First-principles data

Formula & Functional & Remark & Thermochemical threshold energy at 0 K [eV] \\
\hline
gas-phase dissociative ionization e⁻ + InMe2(OCH2CF3) → InMe(OCH2CF3)⁺ + CH3 + 2 e⁻ & ωB97M-V//ωB97X-D3(BJ) & not checked against measurements & 9.29 \\